Simulation summary

LBO (LiB3O5), on the r2SCAN structure
functional: PBEsol-1/2
theoretical direct band gap: 9.07 eV
observed: band gap 7.78 eV (298 K, direct)